Ti2Si3C5 (P3m1), at 2 GPa by GGA-PBE => mean electron effective mass 0.70 electron masses
TiSiC2 (P3m1) by SevenNet-l3i5 (machine-learned potential) => volume 11.9 Å³ per atom
orthorhombic ordered Hf$_{0.25}$Zr$_{0.75}$O$_2$ (Amm2) by GGA-PBE => lattice constant a 3.615 Å, lattice constant b 7.226 Å, lattice constant c 10.54 Å, density 7.001 g/cm³, mean distance to the nearest neighbour 2.074 Å, shortest distance from Hf to its first shell of neighbours 2.064 Å
CrRuO3 (R3c) by PET-OMat-S (machine-learned potential) (remark: not the ground state; without LO-TO splitting) => highest zone-center phonon frequency 541 cm⁻¹
HfZrGe2N4 (Pmm2) by MACE-MPA-0 (machine-learned potential) => lowest optical phonon at the zone centre (negative if imaginary) -205.3 cm⁻¹
orthorhombic ZrHfMn intermetallic (Imma) by SevenNet-0 (machine-learned potential) => lowest optical phonon at the zone centre (negative if imaginary) -40.72 cm⁻¹
orthorhombic ordered Na$_{0.5}$Li$_{0.5}$MgF$_3$ (Amm2), under 10 GPa by DFT-LDA => calculated smallest direct gap 7.607 eV
orthorhombic ordered Si$_{0.5}$Sn$_{0.5}$ (Pmma) by GGA-PBEsol (remark: without LO-TO splitting) => highest zone-center phonon frequency 402 cm⁻¹
tetragonal ordered Hf$_{0.5}$Zr$_{0.5}$Si$_{0.5}$Ge$_{0.5}$O$_4$ (I$\bar{4}$m2) by GGA-PBE => hole mass (harmonic mean over directions) 2.817 m_e
hexagonal indium telluride (InTe) (P$\bar{6}$m2) by PET-MAD-S 1.6+D3(BJ) (machine-learned potential) => elastic constant C44 9.83 GPa
trigonal vanadium niobium carbide (V$_2$NbC$_3$) (P$\bar{3}$m1) by MACE-MPA-0 (machine-learned potential) => formation energy -0.44 eV per atom
orthorhombic Fe$_5$Co$_3$PtNi intermetallic (Amm2), -2% (001) biaxial strain by GGA-PBEsol => longest distance from Fe to its first shell of neighbours 2.627 Å, strain normal to the (001) plane 3.072 %
ZrTaNb4N6 (P3m1) by GGA-PBE => volume 11.0 Å³ per atom
Ag2CuSn (P3m1) by WC => density of states within about 0.2 eV of the Fermi level 0.354 states/eV per atom
Cd5Zn5S2Te8 (Cm), +2% biaxial strain in the (100) plane, other dimensions held by GGA-PBEsol => calculated band gap 0.29 eV
tetragonal potassium magnesium yttrium nitride (KMgYN$_2$) (P$\bar{4}$m2), under 4 GPa by GGA-PBEsol => volume 19.4 Å³ per atom
InAlAsSb (P3m1) by GGA-PBEsol => calculated band gap 0.00 eV
alpha-Li$_2$O by HSE06@PBE => calculated smallest direct gap 6.874 eV
SrPtSb (P-6m2), -0.75% biaxial strain in the (0001) plane by PET-OMat-S (machine-learned potential) => lowest optical phonon at the zone centre (negative if imaginary) 40.54 cm⁻¹
orthorhombic tantalum niobium carbide (Ta$_2$NbC$_3$) (Ima2) by MACE-MPA-0 (machine-learned potential) => shear modulus (Hill average) 56.62 GPa, Young's modulus (Hill average) 158.3 GPa
trigonal Al1 As2 Ga2 Sb1 (P3m1) by r²SCAN => lattice constant a 4.130 Å, lattice constant c 10.13 Å, density 4.861 g/cm³, mean distance to the nearest neighbour 2.488 Å
rhombohedral As2 Cl12 Cs4 Mn1 (R$\bar{3}$m) by GGA-PBEsol => hole mass (harmonic mean over directions) 1.352 m_e, largest spin moment on one atom 4.201 μB, shear modulus (Hill average) 9.86 GPa, Young's modulus (Hill average) 24.70 GPa, elastic constant C11 30.44 GPa, elastic constant C12 9.78 GPa
CaAl2Si2 (P-3m1), +1% biaxial strain in the (0001) plane by r²SCAN => density of states within about 0.2 eV of the Fermi level 0.099 states/eV per atom, energy relative to the unstrained cell 2.237 meV/atom, mean in-plane stress, positive in tension 1.674 GPa
orthorhombic strontium lead zirconium oxide (SrPbZr$_2$O$_6$) (Amm2) by BLYP => mean electron effective mass 0.72 electron masses